DFT results

ωB97X-D3(BJ) predicts that the product complex of the gas-phase ligand exchange Rh(acac)(cod) + AlI3 → Rh(cod)I + Al(acac)I2 (singlet; acac: acetylacetonate, cod: 1,5-cyclooctadiene) has a Al-O distance (bond that the reaction forms) of 1.81 Å and a Al-O Mayer bond order (bond that the reaction forms) of 1.58.
ωB97X-D3(BJ) gives the gas-phase protolysis of the aluminum complex Al(CH3CH(CH3)O)(CH3)2 by CH3CH2OH to give Al(CH3CH2O)(CH3)2 + CH3CH(CH3)OH a Al-O distance (new bond in the first product) of 1.70 Å, a Al-O Mayer bond order (new bond in the first product) of 1.14, a Hirshfeld charge on the Al in the first product of 0.61 e, a H-O distance (new bond in the second product) of 0.96 Å and a H-O Mayer bond order (new bond in the second product) of 0.98.
ωB97X-V predicts that the transition state of the gas-phase ligand exchange Ru(acac)2(CO)2 + AlCl3 → Ru(acac)Cl(CO)2 + Al(acac)Cl2 (singlet path, step 1 of 2; acac: acetylacetonate) has a Al-O distance (bond that the reaction forms) of 1.80 Å and a Al-O Mayer bond order (bond that the reaction forms) of 0.77.
B3LYP-D4/C-PCM predicts that AlCl2(H2O)-OAl(OH)2(H2O) in water (unreacted, with the bond to be attacked shown as a dash) has a Al-O distance (bond to the leaving group) of 1.819 Å.